At the r2SCAN meta-GGA level, a neutral V_N center (next to 1 Ga, 1 Si and 2 Zn) in orthorhombic Zn₃Ga₂Si₃N₈ [No. 35] (32-atom cell) (remark: doubtful) shows a net spin magnetic moment per cell of 0.333 μ_B and a maximum site-projected spin moment of 0.039 μ_B.
According to DFT-LDA, an As_Se center (site 2 of 3) in hexagonal WMoSe₃Te [No. 187] (1 in 18) (remark: doubtful) has a net spin magnetic moment per cell of 0.000 μ_B and a maximum site-projected spin moment of 0.000 μ_B.
According to vdW-DF2, a neutral V_Si center in orthorhombic Cu₂FeSiSe₄ [No. 42] (32-atom cell) (remark: doubtful: the moment doesn't fit the electron count, so bands are partly filled on this k-mesh) has a net spin magnetic moment per cell of 1.35 μ_B and a maximum site-projected spin moment of 2.973 μ_B.
At the DFT (PBEsol) level, an Ir_Si center in orthorhombic Si₂CN₄ [No. 41] (25% Ir) shows a net spin magnetic moment per cell of 0.967 μ_B and a maximum site-projected spin moment of 0.351 μ_B.
At the r2SCAN meta-GGA level, a neutral Sc-on-Sr antisite in Sr2ScRuO6 [R-3] (30-atom cell) (remark: not the ground state) shows a net spin magnetic moment per cell of 8 μ_B and a maximum site-projected spin moment of 1.629 μ_B.
According to DFT (PBEsol), a neutral O vacancy (next to 1 Ca and 5 Mg) in CaMg6VO8 [P4/mmm] (32-atom cell) (remark: doubtful: the moment doesn't fit the electron count, so bands are partly filled on this k-mesh) has a net spin magnetic moment per cell of 5.875 μ_B and a maximum site-projected spin moment of 2.239 μ_B.
At the r²SCAN+D3(BJ) level, a neutral V_Al center in orthorhombic SrAl₂Te₄ [No. 66] (28-atom cell) (remark: doubtful) shows a net spin magnetic moment per cell of 0.111 μ_B and a maximum site-projected spin moment of 0.033 μ_B.
At the DFT-LDA level, an I_Se center in monoclinic ordered GeS₁.₅Se₀.₅ [No. 8] (1 in 6) (remark: doubtful: the moment doesn't fit the electron count, so bands are partly filled on this k-mesh) shows a net spin magnetic moment per cell of 0.556 μ_B and a maximum site-projected spin moment of 0.064 μ_B.
According to GAM, Ag substituting for Lu in Lu2Si2O7 [C2/m] (1 in 6) has a net spin magnetic moment per cell of 2 μ_B and a maximum site-projected spin moment of 0.659 μ_B.
At the r²SCAN-L level, a N_O center (6-fold site) in tetragonal Rb₂LaNb₂O₇Cl [No. 123] (7.14% N) shows a net spin magnetic moment per cell of 1 μ_B.
According to DFT (PBEsol), vanadium incorporated on the titanium sublattice in cubic CaPd₃Ti₄O₁₂ [No. 204] (1 in 8) has a net spin magnetic moment per cell of 1 μ_B and a maximum site-projected spin moment of 0.758 μ_B.
According to r²SCAN+D3(BJ)-ATM, an As_Ge center in thortveitite-type Sc₂Ge₂O₇ (1 in 8) has a net spin magnetic moment per cell of 1 μ_B and a maximum site-projected spin moment of 0.211 μ_B.
At the DFT-LDA level, Sb substituting for Zn in NaZnAsO4 [I-4] (1 in 5) shows a net spin magnetic moment per cell of 1 μ_B and a maximum site-projected spin moment of 0.271 μ_B.
According to r2SCAN meta-GGA, a Tl_Pb center in tetragonal Pb₂FeNbO₆ [No. 139] (1 in 6) (remark: not the ground state; doubtful) has a net spin magnetic moment per cell of 14 μ_B.
At the DFT (PBEsol) level, a Br_S center in monoclinic CuBSSe [No. 9] (1 in 10) shows a net spin magnetic moment per cell of 1 μ_B and a maximum site-projected spin moment of 0.182 μ_B.
According to EV93, an In_Fe center in monoclinic LiFeMoO₄Cl [No. 11] (1 in 4) has a net spin magnetic moment per cell of 11 μ_B and a maximum site-projected spin moment of 3.471 μ_B.
At the BLYP level, Cd substituting for Nb in fergusonite YNbO4 [C2/c] (1 in 4) shows a net spin magnetic moment per cell of 2.999 μ_B and a maximum site-projected spin moment of 0.412 μ_B.
According to r2SCAN meta-GGA, a Cd_Tl center in rhombohedral LuTlS₂ [No. 166] (1 in 7) has a net spin magnetic moment per cell of 0.998 μ_B and a maximum site-projected spin moment of 0.294 μ_B.
At the r²SCAN+D3(BJ)-ATM level, a N_Si center (site 2 of 4) in monoclinic SnSi₂ [No. 10] (1 in 16) (remark: doubtful: the moment doesn't fit the electron count, so bands are partly filled on this k-mesh) shows a net spin magnetic moment per cell of 0.696 μ_B and a maximum site-projected spin moment of 0.220 μ_B.
At the DFT-LDA level, a Fe_Pt center in 1T-PtS₂ (11.1% Fe) (remark: doubtful: the moment doesn't fit the electron count, so bands are partly filled on this k-mesh) shows a net spin magnetic moment per cell of 1.44 μ_B and a maximum site-projected spin moment of 1.116 μ_B.
According to DFT-LDA, a Ge_In center (site 3 of 6) in rhombohedral In₆GaP₃As₄ [No. 160] (5.56% Ge) (remark: doubtful) has a net spin magnetic moment per cell of 0.001 μ_B and a maximum site-projected spin moment of 0.000 μ_B.
According to HSEsol, a neutral Sb-on-Sn antisite in MnSn2SbO8 [Cmmm] (24-atom cell) has a net spin magnetic moment per cell of 8.963 μ_B and a maximum site-projected spin moment of 4.282 μ_B.
According to DFT (PBEsol), a C_N center (next to 2 Ge and 2 Si) in orthorhombic SnGe₂Si₃N₈ [No. 44] (1 in 16) (remark: doubtful) has a net spin magnetic moment per cell of 0.500 μ_B and a maximum site-projected spin moment of 0.144 μ_B.
At the DFT (PBEsol) level, an Ag_Hg center (site 2 of 4) in trigonal BeHg₂Te₃ [No. 156] (6.25% Ag) (remark: doubtful) shows a net spin magnetic moment per cell of 0.473 μ_B and a maximum site-projected spin moment of 0.039 μ_B.
According to DFT (PBEsol), a neutral V_Na center (4-fold site) in triclinic Na₂CaP₂O₇ [No. 2] (48-atom cell) has a net spin magnetic moment per cell of 1 μ_B and a maximum site-projected spin moment of 0.090 μ_B.
At the DFT (PBEsol) level, a Pb_Al center in orthorhombic Ga₃AlN₂P₂ [No. 38] (1 in 4) (remark: doubtful) shows a net spin magnetic moment per cell of 0.333 μ_B and a maximum site-projected spin moment of 0.050 μ_B.
According to r2SCAN meta-GGA, a B_Ge center (site 1 of 2) in orthorhombic GeS₂ [No. 43] (1 in 12) has a net spin magnetic moment per cell of 1 μ_B and a maximum site-projected spin moment of 0.180 μ_B.
According to DFT (PBEsol), a Cd_Sn center in Ruddlesden-Popper Ba₂SnO₄ [No. 139] (1 in 5) has a net spin magnetic moment per cell of 2 μ_B and a maximum site-projected spin moment of 0.288 μ_B.
According to DFT (PBEsol), a F_O center (2-fold site) in orthorhombic NiZnGeO₄ [No. 63] (1 in 16) (remark: not the ground state; doubtful: the moment doesn't fit the electron count, so bands are partly filled on this k-mesh) has a net spin magnetic moment per cell of 7.156 μ_B and a maximum site-projected spin moment of 1.515 μ_B.
At the r2SCAN meta-GGA level, P substituting for S (next to 3 Ba and 3 Ca) in Ba2CaS3 [P-3m1] (1 in 12) shows a net spin magnetic moment per cell of 0.998 μ_B and a maximum site-projected spin moment of 0.321 μ_B.
According to HSE06 hybrid DFT, a neutral V_Sb center (next to 2 Al and 2 In) in orthorhombic ordered In₀.₇₅Al₀.₂₅Sb [No. 38] (32-atom cell) (remark: doubtful: a hybrid seldom loses a moment, so this one has probably kept a false state from its start) has a net spin magnetic moment per cell of 0.000 μ_B and a maximum site-projected spin moment of 0.000 μ_B.
At the DFT (PBEsol) level, an Au_Mn center (site 2 of 3) in rhombohedral Mn₃WO₆ [No. 146] (1 in 12) shows a net spin magnetic moment per cell of 16 μ_B and a maximum site-projected spin moment of 4.054 μ_B.